Computed values

Formula	Symmetry	Case	Theory	Remark	Result
non-crystalline Ga2O3	-	Ga atom (bonded to 5 O; to 6 O without the defect; 1.75 Å from the defect) at an O vacancy (charge 0; the missing O was bonded to 3 Ga; nearest metals Ga at 1.6 Å, Ga at 1.7 Å, Ga at 1.8 Å, Ga at 3.2 Å and Ga at 3.4 Å)	HSE06 on r²SCAN geometries	such values missed their lab check; a learned potential made the glass	⁷¹Ga C_Q -10.3 MHz
Ir	Fm-3m, No. 225	substitutional V on the Ir site at the 1/2⟨110⟩ 60° dislocation, Burgers vector b = 1/2⟨110⟩, ξ = ⟨110⟩, glide on (111), linear defect density of 1 per 8.1 Å	DFT-PBEsol	-	distance r from the core center, most stable site 1.3 angstrom; excess Voronoi volume of its most stable site in the clean dislocation core -1.4 %
nitrogen replacing a dangling-bond carbon atom back-bonded to three silicon atoms close to the interface of SiO2 with the polar surfaces of 4H-SiC	-	depth 0.9 Å in the 4H-SiC, SiO2 on C-face (000-1), interface 2	hybrid DFT (HSE06)	one site in one model; not checked against measurements	passivation reaction energy (negative if exothermic) exchanging atoms with N2 molecules and graphite (Fermi level at mid-gap of 4H-SiC) -3.20 eV
(O2)_i in amorphous In–Ga–Zn–O (In:Ga:Zn = 2:1:2)	-	void-adjacent site average	DD-PBE0	a learned potential made the glass; not checked against measurements, and a related check on crystals missed	charge-state transition level (-/2-) under the CBM 0.72 eV
the gas-phase protolysis B(CH3)3 + CH3CH2OH → B(CH3)2(OCH2CH3) + CH4	-	-	ωB97M-V//ωB97X-D3(BJ)	-	Eckart tunneling correction factor for the highest transition state at 100 °C 4.5; Eckart tunneling correction factor for the highest transition state at 200 °C 2.3; Eckart tunneling correction factor for the highest transition state at 300 °C 1.7; Eckart tunneling correction factor for the highest transition state at 400 °C 1.5
reaction 2 Ni(Me-amd)2(g) + 11/2 [AlH(CH3)2]2(g) → Ni2Al3(s) + 2 Al(Me-amd)(CH3)2(g) + 6 Al(CH3)3(g) + 2 CH3NC(CH3)NCH2(g) + 13/2 H2(g)	-	Me-amd: N,N'-dimethylacetamidinate	RPBE//rev-vdW-DF2	this method missed its lab check, putting depositions too far uphill	reaction energy (electronic) -2.19 eV; thermodynamic driving force as ΔG of reaction at 200 °C, each gas at 1 bar -8.83 eV; thermodynamic driving force as ΔG of reaction at 300 °C, each gas at 1 bar -10.07 eV; thermodynamic driving force as ΔG of reaction at 400 °C, each gas at 1 bar -11.31 eV
substitutional Zn on an Hf site near the amorphous HfO2/amorphous InGa3Zn2O8 interface	-	z = 2.5 Å into a-HfO2 (z = 0 at interface 2), bonding neighbors: 6 O	TASK	one site in one model; a metastable level in HSE06; the glass itself may hold the carrier; not converged with the cell's size; the same calculation in HSE06 missed its lab check	(-1/-2) charge transition level above the a-InGa3Zn2O8 VBM 0.41 eV
diffusion of the Si self-interstitial along the coincidence interface of tetragonal MoSi2(110) with N-terminated WC-type TaN(0001)	-	periodic interface cell with 4:9 surface cells, 0.1° between the lattices, TaN strain 2.8% × 2.5%	DFT-PBEsol	the same calculation in r2SCAN missed its lab check; an idealized interface	migration barrier in the easiest direction minus the bulk's, plus the segregation energy -5.21 eV
β-Si3N4(0001) surface terminated with 6.0 F and 6.0 NH per nm²	-	ligand transfer F* + SiCl3(CH3) → Cl* + SiFCl2(CH3), which hands Cl to a top Si atom (originally bonded to 3 N and 1 F), 1.50 nm² slab cell	RPBE//r²SCAN+rVV10	not checked against measurements	reactant adsorption energy before reaction (negative means binding) 0.23 eV; reaction energy from the separated reactants to the separated products 0.25 eV; final-state energy before desorption, relative to the separated reactants 0.58 eV; ΔE_des of the gaseous product -0.33 eV
Co	Fm-3m, No. 225	freestanding NW (wire axis ∥ [100], D = 1 nm), 26-atom repeat unit, axial transport at 300 K	DFT-PBEsol	not checked against measurements; a lower magnetic state may have been missed	ballistic Landauer conductance at μ − EF = -0.2 eV 12.9 G₀; ballistic Landauer conductance at μ − EF = -0.1 eV 12.9 G₀; ballistic Landauer conductance at μ − EF = +0.1 eV 12.1 G₀; ballistic Landauer conductance at μ − EF = +0.2 eV 11.7 G₀
amorphous Ga-Zn oxide (Ga:Zn = 5:1)	-	O atom (bonded to 3 Ga at 1.81 to 2.10 Å), defect-free, quenched sample 3	r²SCAN with semicore states	such values missed their lab check; a learned potential made the glass	¹⁷O QCC (C_Q) 5.13 MHz
amorphous Al2O3 on amorphous In3GaZn2O8	-	In atom (bonded to 4 O at 2.06 to 2.35 Å and 1 C at 2.17 Å; bonded to the added C; 0.8 Å into the amorphous In3GaZn2O8 from the interface) at C on O's site with added H (charge +5; 0.7 Å into the amorphous In3GaZn2O8 from the interface) in a stack	PBEsol ΔSCF on HSE06 geometries	atoms' shifts narrowly missed their lab check; one small model of the interface; includes a wider rearrangement of the stack; an unsure alignment; atoms move off their sites	In 3d core-level shift with respect to the mean binding energy in the interior of a-In3GaZn2O8 without the defect 0.66 eV; initial-state In 3d CLS vs. the mean line of the defect-free a-In3GaZn2O8 interior 0.67 eV; final-state term in ΔEB(In 3d), taking the interior mean of the defect-free amorphous In3GaZn2O8 as zero -0.01 eV
H-terminated Si(100)-(2×1) (one H per dimer atom)	-	etch step (*Si)2(*SiH)Si• + CCl4(g) → (*Si)2(*SiH)SiCl + CCl3(g) (the dangling bond taking Cl from CCl4), A_cell = 1.18 nm²	HSE06-D3(BJ)//r²SCAN+rVV10 with a ωB97M-V cluster correction	not checked against measurements	E_ads of the reactant (negative if bound) -0.42 eV; reaction energy from separated reactants to separated products -1.39 eV; adsorbed product complex energy with respect to the isolated reactants -1.64 eV; desorption energy E_des of the volatile product 0.26 eV
Ge at the (10-13)[1-210] symmetric tilt grain boundary in hcp Ru	-	one solute atom per 0.67 nm²	DFT (r2SCAN)	this method missed its lab check	E_seg,min (from a bulk Ru substitutional site, negative if bound) -0.77 eV
tetragonal (P42/nmc) ZrO2 doped with Mg on 3.12% of the cation sites, with compensating vacancies on 1.56% and uncompensated vacancies on 3.12% of the O sites	-	no applied stress, one SQS realization with cell contents Zr31MgO61	r²SCAN+rVV10	this method missed its lab check	εr^S (static, mean) 47.3; smallest principal component of the clamped static dielectric tensor 19.9; intermediate principal component of the static permittivity tensor (clamped) 58.0; ε_max^S (static, largest principal value) 64.1
In-Ga-Zn oxide (amorphous, 3:1:1 metal atomic ratio)	-	In atom (bonded to 5 O; 3.69 Å from the defect) at an O vacancy with one H 3.9 Å away (charge -1; as H on metal; the missing O was bonded to 2 In and 1 Zn; the metals nearest to the vacant site are Ga at 1.1 Å, Zn at 1.8 Å, Zn at 2.0 Å, In at 3.3 Å and Zn at 3.4 Å)	LAK on r²SCAN geometries	such values missed their lab check, which had only other elements; a learned potential made the glass; it may ionize in a larger cell; metals trap two of the electrons, and in HSE06 such forms are almost never as stable as charge +1	indium-115 quadrupolar coupling C_Q -283 MHz
removal of NCO from gaseous HfCl3(NCO) to leave HfCl3	-	-	CCSD(T)//ωB97X-D3(BJ)	not checked against measurements	bond dissociation energy at 0 K 5.45 eV
cleavage of the Si–N bond in the silicon nitride model cluster Si(NH2)(OH)2-N(SiH3)2 by aqueous HF2⁻ in the presence of NH4⁺	-	3 additional explicit water molecules, 1 M preassociated etchant, associative pathway	r²SCAN-D4/SMD//B3LYP-D4	this method missed its lab check; the change with temperature is unreliable; probably overstates the barrier, as another protonated group would leave first; ωB97M-V's Si-N barriers are far below those from measured etch rates	lg(k/s⁻¹) per bond from Eyring theory at 80 °C and c(preassociated etchant) = 1 mol/L 7.8
low-cristobalite SiO2(101) carrying 4.9 single (Q³) SiOH groups per 100 Å²	-	reaction O-AlBr2* + H2O → O-AlBr(OH)* + HBr (co-reactant's ligand exchange; following O-H* + AlBr3 → O-AlBr2* + HBr; the grafted Al is bonded to one O and one OH of the surface), A_cell = 1.63 nm²	RPBE//r²SCAN+rVV10	r2SCAN+rVV10 missed its lab check on barriers; a higher saddle may lie on the way; a lower path may exist; the saddle covers only part of the step	energy barrier relative to the adsorbed reactants 1.36 eV; transition state energy ETS referenced to the non-interacting reactants 0.56 eV; overall barrier Eb (biggest climb from any state to a downstream state, up to and including desorption) 1.36 eV
NiAl intermetallic	Pm-3m, No. 221	Ir(Al) center	DFT (r2SCAN)	not checked against measurements	defect formation energy of dissolved Ir, chemical potentials fixed by bulk Ir and bulk Al 1.52 eV
borosilicate glass (BSG) with 4 B atoms per 15 Si atoms (Si30B8O72 cell)	-	reaction Si-O + HCl → Si-Cl + H-O of one molecule with one Si-O bond, with the unreacted molecule near a typical 1.62 Å bond between the Si to be attacked (4 O neighbors) and the leaving O (2 Si neighbors, bond angle 151°)	r²SCAN+rVV10	the glass is a bond-switching model	separation between the Si under attack and the departing O 1.62 angstrom; distance between the attacked Si and the Cl of the molecule 6.20 angstrom; internuclear distance r from the transferred H to the Cl of the attacking molecule 1.29 angstrom; O···H distance (leaving atom to transferred atom) 6.88 angstrom
one adsorbed Ta atom on an Rh(110) substrate	-	-	RPBE	the same calculation in r2SCAN+rVV10 missed its lab check on metal adatoms; the adatom is metastable, as it's lower once it enters or rearranges the surface	adatom adsorption energy E_ads (gas-phase atom as zero, negative if bound) -7.916 eV
H-covered AlN(0001)	-	reaction H* + H* → H2(g) (recombinative desorption) at two neighbouring top atoms (Al-H and Al-H), H on three top atoms in four, 1.00 nm² cell	rev-vdW-DF2//r²SCAN+rVV10	not checked against measurements	reaction energy ΔE with the products at infinite separation 2.44 eV; ΔEr to the adsorbed state, before desorption 2.19 eV; volatile by-product desorption energy 0.26 eV
a-HfO2 on a-InGaZn4O7	-	model's only O atom bonded to two Hf, one Ga and one Zn in the amorphous HfO2 in a stack	PBEsol on HSE06 geometries	atoms' shifts narrowly missed their lab check; one small model of the interface	initial-state ΔEB(O 1s) relative to the mean EB inside amorphous HfO2 0.09 eV
Pd2Si	P-62m	Mo migration by the vacancy mechanism, on Pd's site, paired with a vacancy of Pd	PBEsol on r²SCAN geometries	not checked against measurements; activation energies built on it missed their lab check	Em along [001] 1.60 eV; upper bound on the migration barrier for three-dimensional diffusion 1.81 eV; highest saddle-point energy for solute jumps, relative to the most stable solute–vacancy pair 1.58 eV
a single Al adatom on monolayer WS2 under 3% of biaxial tension	-	-	transition-state theory on r²SCAN+rVV10	this method missed its lab check on barriers; the program warned about an electronic state; may depend on the cell and k-mesh	per-path rate constant for hopping in the lowest-barrier direction at 25 °C 8.3e+07 s⁻¹; per-path rate constant for hopping in the lowest-barrier direction at 100 °C 7.3e+08 s⁻¹; per-path rate constant for hopping in the lowest-barrier direction at 250 °C 8.9e+09 s⁻¹; per-path rate constant for hopping in the lowest-barrier direction at 400 °C 3.5e+10 s⁻¹
RhSi	Pnma	Ag migration by the vacancy mechanism, on Rh's site, paired with a vacancy of Rh, axes b < a < c, rich limits set by the pure elements or spontaneous vacancies, ignoring other compounds	PBEsol on r²SCAN geometries	the same calculation in r2SCAN missed its lab check; an upper bound; diffusion in real samples may be far faster	Q with thermal equilibrium vacancies (Rh-rich limit) 5.62 eV; Q with thermal equilibrium vacancies (Si-rich limit) 3.85 eV
gas-phase abstraction Pt(CH3)3Cp + CH3 → Pt(CH2)(CH3)2Cp + CH4	-	-	r²SCAN-D4//ωB97X-D3(BJ)	the same calculation in ωB97M-V missed its lab check on activation energies	298 K activation enthalpy for the doublet channel measured from the separated-reactant asymptote 30.6 kJ/mol
unmodified platinum (111)	-	ordered monolayer of the alkyne C10H18 (R-C≡CH → RCC* + ½ H2, R = octyl), grafting density 4.28 molecules/nm², 2 per simulation cell	rev-vdW-DF2	not checked against measurements	SAM formation energy per molecule vs the unfunctionalized surface and gas-phase precursor (negative if exothermic) -1.80 eV; ΔE_rxn per unit area (vs uncoated surface + gas, negative if exothermic) -7.7 eV/nm²; bare-surface work function Φ0 5.99 eV
monoclinic ZrO2	P21/c	La on Zr's site next to N on O's site, charge +3, spin 1/2, on the O site with 3 Zr at a mean 2.09 Å, about C1 symmetry, nucleus: O with 4 Zr at 2.11 to 2.29 Å, 2.56 Å from the atom with the most spin	hybrid DFT (HSE06)	-	p-orbital spin population in the atom's PAW sphere 0.013 electrons
distorted, bare (100) slab of cubic TaN	-	F atom (bonded to Ta of the surface) of reacted CF (split into C (on N and Ta) and F (on Ta)), coverage 0.65 × 10¹⁴ cm⁻²	PBEsol ΔSCF on r²SCAN+rVV10 geometries	not checked against measurements; the thin slab distorts; the surface is metastable, as it has a lower form; the slab is probably too thin, so it may be 0.4 eV off; other products may be lower	F 1s binding energy shift relative to F bonded to H in gas-phase HF (work function of the adsorbate-free surface added) -6.56 eV
titanium boride (TiB2)	P6/mmm, No. 191	La diffusion by exchange with a vacancy, substitutional on the Ti site, paired with a Ti vacancy, chemical potentials limited by the elemental phases or spontaneous vacancy formation, competing compounds neglected	optB86b-vdW on r²SCAN geometries	the same calculation in r2SCAN missed its lab check; may not be converged with the cell's size; diffusion in real samples may be far faster	Q with thermal equilibrium vacancies (Ti-rich limit) 10.65 eV; Q with thermal equilibrium vacancies (B-rich limit) 7.36 eV